the Pt-Al compound PtAl2 (Fm-3m) (C1 (fluorite) structure, fully relaxed tensile deformation in the [221] direction) was studied in GGA-PBEsol (remark: not checked against measurements; in r2SCAN an instability sets in before the peak), where its engineering tensile strain at the peak stress equals 30 %.
Within r²SCAN, W at the Σ7 (321)[-111] symmetric tilt grain boundary in fcc Ir (substituting for Ir 2.5 Å from the boundary plane, one solute atom per 0.83 nm²) (remark: this method missed its lab check) is found to have a segregation energy from a substitutional site in bulk Ir (negative if bound) of 0.32 eV.
Within r²SCAN, the complex formed by a substitutional Y impurity at the Al site and a substitutional N impurity at the O site (Y(Al)–N(O)) in alpha-Al2O3 (R-3c) (global-minimum configuration found for each charge state) (remark: the supercell may bias an open shell's anisotropy; not checked against measurements) is found to have a lowest principal value of the elastic dipole (positive if it expands the crystal) (charge 0) of 17.4 eV, a middle principal value of the elastic dipole (positive if it expands the crystal) (charge 0) of 28.4 eV and a highest principal value of the elastic dipole (positive if it expands the crystal) (charge 0) of 28.9 eV.
Within r²SCAN, lattice diffusion of C in fcc Au (remark: this method missed its lab check) is found to have an energy of the substitutional C above the most stable state of C there of 0.67 eV and an energy of the interstitial C above the most stable state of C there of 0.00 eV.
C on Ge's site next to N on Ge's site in diamond-cubic Ge (Fd-3m) (at the measured lattice, charge -2, spin 1/2, about C1 symmetry, nucleus: Ge with 4 Ge at 2.46 to 2.52 Å, 5.59 Å from the atom with the most spin) was studied in PBEsol on HSE06 geometries (remark: probably depends on the cell's size), where its net spin on the atom (in its Voronoi cell) equals 0.022 electrons.
An ordered monolayer of the phosphonic acid C12H27O3P (R-PO(OH)2 → RPO3H* + H*, R = dodecyl, H* on a surface anion) on bare La2O3(0001) in its hexagonal polymorph was studied in BEEF-vdW on rev-vdW-DF2 geometries (remark: this kind of calculation missed its lab check; at one density or more, protons moved, so the layer isn't quite the equation's product; at one density or more, includes a rearrangement of the surface), where its packing density with the lowest energy per molecule (out of 2.99, 3.74 and 4.99) equals 2.99 molecules/nm².
An O atom (bonded to 3 In and 1 Zn at 2.11 to 2.30 Å) in amorphous In-Ga-Zn-O (In:Ga:Zn = 5:1:3) (defect-free, melt-quenched sample 5) was studied in HSE06 on r2SCAN geometries (remark: such values missed their lab check; a learned potential made the glass), where its quadrupole coupling C_Q of ¹⁷O equals 3.59 MHz.
Within r²SCAN, S on Zn's site in zinc-blende ZnS (F-43m) (charge +2, Cs symmetry, atom: the defect's S, with 2 S as neighbours) (remark: the structure may be metastable in r2SCAN; the ground state's spin is unsure; the defect has a further local mode, which wasn't calculated) is found to have a single-atom (Einstein) wavenumber (stiffest axis, with all other atoms held) of 391 cm-1, a single-atom (Einstein) wavenumber (middle axis, with all other atoms held) of 310 cm-1 and a single-atom (Einstein) wavenumber (softest axis, with all other atoms held) of 160 cm-1.
Within r2SCAN ΔSCF, an O atom (neighbours Ga at 1.82 Å (which has 5 O), Ga at 1.82 Å (4 O), Zn at 1.98 Å (4 O); 2.67 Å from the defect) at interstitial H (charge -1; as H on metal; nearest metals Ga at 1.5 Å, Zn at 2.4 Å, Ga at 2.5 Å, Ga at 2.9 Å and Ga at 3.3 Å) in a-Ga-Zn-O (cation ratio Ga:Zn = 2:1) (remark: not checked against measurements; a learned potential made the glass; usually not the lowest form at this charge; without the cell's charged background, about 0.2 eV higher per unit of positive charge) is found to have a core-level O 1s binding-energy shift (relative to its element's mean in the defect-free film) of -0.20 eV.
the protolytic elimination of HBr from Sc(NH2)2Br + NH3 to form Sc(NH2)3 in the gas phase was studied in ωB97X-D3(BJ), where its Sc-Br distance (reacting bond in the first reactant) equals 2.48 Å, its Sc-Br Mayer bond order (reacting bond in the first reactant) equals 0.94, its Hirshfeld charge on the Sc in the first reactant equals 0.71 e, its H-N distance (reacting bond in the second reactant) equals 1.01 Å and its H-N Mayer bond order (reacting bond in the second reactant) equals 1.00.
The band of the Si-O stretch of O bonded to Ge and Si (mixed with the Ge-O stretch of O bonded to Ge and Si; one mode per cell) at the reacting site after the step Ge-O-H* + HfCl4 → Ge-O-HfCl3* + HCl (earlier: GeCl4 binds at O-H and loses Cl as HCl, then H2O replaces the grafted group's Cl with OH, releasing HCl (three times)) on α-cristobalite SiO2(101) with 4.9 single silanols per nm² (1.6 nm² cell) was studied in rev-vdW-DF2 (remark: the product may have lower forms), where its mean length of the stretching bonds equals 1.639 Å.
Within r2SCAN with half a core hole, an O atom (neighbours Ga at 1.87 Å (which has 4 O), In at 2.13 Å (6 O), In at 2.35 Å (6 O), In at 2.43 Å (5 O)) in amorphous In-Ga-Zn oxide (In:Ga:Zn = 5:1:6) (defect-free, quenched sample 7, 1 eV broadening, energy scale calibrated to ZnO's measured peak) (remark: such values missed their lab check; a learned potential made the glass) is found to have an onset of the O K-edge absorption (where the cross-section reaches 0.25 Mb) of 531.45 eV, a centroid of the O K-edge absorption (over 528 to 548 eV) of 538.57 eV, a peak energy of the O K-edge absorption (1st of 4 peaks) of 533.2 eV, a peak energy of the O K-edge absorption (2nd of 4 peaks) of 535.3 eV, a peak energy of the O K-edge absorption (3rd of 4 peaks) of 537.6 eV and a peak energy of the O K-edge absorption (4th of 4 peaks) of 539.5 eV.
A self-supporting film (orientation (100), thickness 3.07 nm) of cobalt silicide CoSi (P2_13) (56 atomic planes, top and bottom Co/Si-terminated and truncated 1.32 Å above the next Co/Si plane) was studied in r²SCAN (remark: this method missed its lab check on elements' work functions; magnetic here, unlike the bulk, perhaps spuriously), where its work function equals 4.79 eV.
the Mo(110)/w-Al0.67Sc0.33N(0001)/Mo(110) capacitor in short circuit (8 cation planes thick, ordered alloy with zigzag chains of the rarer cation, bcc Mo strained to fit the film, abrupt single-domain model, with Sc in place of all the outermost cations at its top interface, polarized toward the top interface) was studied in PBEsol with a finer k-mesh on r2SCAN+rVV10 geometries (remark: the same calculation in HSE06 missed its lab check), where its electron barrier (interface that the polarization points away from) equals 0.78 eV, its electron barrier (interface that the polarization points toward) equals 1.92 eV, its hole barrier (interface that the polarization points away from) equals 2.12 eV and its hole barrier (interface that the polarization points toward) equals 0.98 eV.
A surface Si atom (bonded to 3 N, and to S of the adsorbate; 0.2 Å above the adsorbate-free surface's top heavy atom) beside intact adsorbed H2S on bare β-Si3N4(10-10) (coverage 0.76 per nm²) was studied in HSE06 ΔSCF on r2SCAN+rVV10 geometries (remark: its lab check passed, but had no case like this), where its core-level Si 2p3/2 binding energy (from the vacuum level of the adsorbate-free surface, calibrated to one measured line) equals 108.31 eV and its core-level Si 2p3/2 binding-energy shift (relative to the substrate's own line) equals 0.87 eV.
An In atom (bonded to 5 O; 3.37 Å from the defect) at interstitial H (charge -1; as H on metal; nearest metals Ga at 1.7 Å, In at 1.9 Å, Ga at 2.8 Å, Ga at 3.0 Å and Ga at 3.0 Å) in amorphous In-Ga-Zn-O (In:Ga:Zn = 2:3:1) was studied in LAK on r2SCAN geometries (remark: such values missed their lab check, which had only other elements; a learned potential made the glass; usually not the lowest form at this charge), where its quadrupole coupling C_Q of ¹¹⁵In equals 315 MHz.
the gas-phase protolysis Rh(NH2)2Cl + NH3 → Rh(NH2)3 + HCl was studied in ωB97X-D3(BJ), where its Rh-Cl distance (reacting bond in the first reactant) equals 2.21 Å, its Rh-Cl Mayer bond order (reacting bond in the first reactant) equals 0.88, its Hirshfeld charge on the Rh in the first reactant equals 0.37 e, its H-N distance (reacting bond in the second reactant) equals 1.01 Å and its H-N Mayer bond order (reacting bond in the second reactant) equals 1.00.
Within ωB97M-V/C-PCM//B3LYP-D4 with no outer waters and a literature proton hydration energy, the formation of neutral [Ba(OH)2(H2O)6] and H⁺ from the [Ba(OH)(H2O)7]⁺ cation in water (remark: the same calculation in ωB97M-V/SMD missed its lab check) is found to have a pKa at 25 °C of 14.4.
Within harmonic transition-state theory on optB88-vdW//rev-vdW-DF2, the elementary step CH3OH(ad) → CH3O(ad) + H(ad) on acac-modified Mo(321) (ligand density 1.8 nm⁻²) (1.67 nm² cell, acac: acetylacetonate) (remark: the same calculation in rev-vdW-DF2 missed its lab check on clean surfaces' barriers; the layer has a lower arrangement that the search missed) is found to have a log10 of the forward rate constant in s⁻¹ (200 °C) of 8.9, a log10 of the forward rate constant in s⁻¹ (300 °C) of 9.6, a log10 of the forward rate constant in s⁻¹ (400 °C) of 10.1 and a log10 of the backward rate constant in s⁻¹ (300 °C, per site at unit coverages) of -6.2.
Tc on Si's site in 4H-SiC (P63mc) (4H polytype, charge 0, spin 1/2, on the quasi-cubic site of Si, about C1 symmetry, nucleus: Si with 4 C at 1.88 to 1.89 Å, 3.09 Å from the atom with the most spin, mean of 2 alike) was studied in HSE (remark: the isotropic part lacks core polarization), where its principal ²⁹Si hyperfine value (smallest in size) equals -37.8 MHz, its principal ²⁹Si hyperfine value (middle in size) equals -37.9 MHz and its principal ²⁹Si hyperfine value (largest in size) equals -47.3 MHz.
gaseous Fe(CO)3(PF3) (name: tricarbonyl(trifluorophosphine)iron) was studied in G0W0@ωB97X-D3(BJ)//ωB97X-D3(BJ) (remark: not checked against measurements; a ground state's spin is unsure), where its binding energy of occupied level 19 (counted from the highest, with levels of like energy grouped) equals 19.3 eV, its binding energy of occupied level 20 (counted from the highest, with levels of like energy grouped) equals 19.6 eV, its binding energy of occupied level 21 (counted from the highest, with levels of like energy grouped) equals 22.5 eV, its binding energy of occupied level 22 (counted from the highest, with levels of like energy grouped) equals 35.2 eV, its binding energy of occupied level 23 (counted from the highest, with levels of like energy grouped) equals 38.2 eV and its binding energy of occupied level 24 (counted from the highest, with levels of like energy grouped) equals 39.7 eV.
Within PBEsol on HSE06 geometries, N on O's site next to S on O's site in monoclinic HfO2 (P21/c) (charge 0, spin 1/2, on the O site with 4 Hf at a mean 2.20 Å and the O site with 3 Hf at a mean 2.08 Å, about C1 symmetry, nucleus: O with 4 Hf at 2.14 to 2.25 Å, 2.61 Å from the atom with the most spin) (remark: this charge is never the stable one) is found to have an isotropic ¹⁷O hyperfine coupling a of -6.57 MHz, an axial ¹⁷O hyperfine coupling b (A∥ = a + 2b) of -4.23 MHz, a quadrupole coupling eQVzz/h of ¹⁷O of -0.62 MHz and a net spin on the atom (in its Voronoi cell) of 0.027 electrons.
e + TeH(NiPr2) → NiPr2 + TeH+ + 2e (dissociative ionization, gas phase) was studied in B2GP-PLYP-D3(BJ)//ωB97X-D3(BJ) (remark: not checked against measurements), where its thermochemical threshold energy at 0 K equals 10.62 eV.
An O atom (bonded to 1 N at 1.45 Å, 1 Ga at 1.97 Å and 1 In at 2.13 Å; bonded to the added N; 1.6 Å into the amorphous InGaZnO4 from the interface) at an O vacancy with added N (charge +1; 2.2 Å into the amorphous InGaZnO4 from the interface) in a stack of amorphous InGaZnO4 capped with amorphous SiO2 (model no. 2) was studied in PBEsol ΔSCF on HSE06 geometries (remark: atoms' shifts narrowly missed their lab check; one small model of the interface; includes a wider rearrangement of the stack; atoms move off their sites), where its core-level O 1s binding-energy shift (relative to the same atom without the defect) equals 0.89 eV, its initial-state part of the O 1s shift (relative to the same atom without the defect) equals 0.68 eV and its final-state (screening) part of the O 1s shift (relative to the same atom without the defect) equals 0.21 eV.